Computed values

We ran OFR2 on tetragonal AgScY [#107] and found that its DOS near EF (about ±0.2 eV) is 1.708 states/eV per atom and its average Fermi velocity is 1.947 10⁵ m/s.
We ran HSE06 on V4C3 [Cmmm] and found that its DOS near EF (about ±0.2 eV) is 0.424 states/eV per atom.
We ran HSE06+D3(BJ) on 1T-TaS2 [#164] and found that its DOS near EF (about ±0.2 eV) is 0.378 states/eV per atom and its average Fermi velocity is 6.834 10⁵ m/s.
We ran WC on orthorhombic NiS2 [#58] and found that its DOS near EF (about ±0.2 eV) is 0.746 states/eV per atom.
We ran r2SCAN on hexagonal IrB [#187] and found that its DOS near EF (about ±0.2 eV) is 0.379 states/eV per atom, its average Fermi velocity is 4.630 10⁵ m/s, its polarization-averaged intraband plasma energy is 5.176 eV, its intraband plasma frequency ωp (E ∥ ab) is 5.696 eV, its c-axis Drude plasma frequency is 3.934 eV and its bulk resistivity × MFP, directional mean is 11.11 10⁻¹⁶ Ω m².
We ran SCAN on cubic Al4TaY [#216] and found that its DOS near EF (about ±0.2 eV) is 0.280 states/eV per atom.
We ran r2SCAN on tetragonal Pt4MoW [#123] (+1.6% uniaxial strain parallel to [001]) and found that its DOS near EF (about ±0.2 eV) is 0.636 states/eV per atom and its σ (uniaxial, tension positive) is 4.761 GPa.
We ran HSE06 on Zr2MoC [P-6m2] and found that its DOS near EF (about ±0.2 eV) is 0.658 states/eV per atom.